Within r²SCAN, La4Ti3O12 [R-3] is found to have a pressure coefficient of the highest-frequency mode of 5.7 cm-1/GPa, a mode Grüneisen parameter of the highest-frequency phonon of 1.23, a minimum mode Grüneisen parameter γ_min (ω ≥ 50 cm-1) of 0.05 and a bulk modulus of 163 GPa.
cubic ZrOS was studied in r²SCAN, where its pressure coefficient of the highest-frequency mode equals 5.6 cm-1/GPa, its mode Grüneisen parameter of the highest-frequency phonon equals 1.38, its minimum mode Grüneisen parameter γ_min (ω ≥ 50 cm-1) equals -0.06 and its bulk modulus equals 143 GPa.
Within r²SCAN, Na₄Ga₃Ge₃O₁₂Cl [P4̄3n] is found to have a pressure coefficient of the highest-frequency mode of 4.4 cm-1/GPa, a mode Grüneisen parameter of the highest-frequency phonon of 0.29, a minimum mode Grüneisen parameter γ_min (ω ≥ 50 cm-1) of -1.5 and a bulk modulus of 56 GPa.
Within r²SCAN+rVV10, Ag2CdSiSe4 [I-42m] is found to have a pressure coefficient of the highest-frequency mode of 7.5 cm-1/GPa, a mode Grüneisen parameter of the highest-frequency phonon of 1.05, a minimum mode Grüneisen parameter γ_min (ω ≥ 50 cm-1) of -0.3 and a bulk modulus of 58 GPa.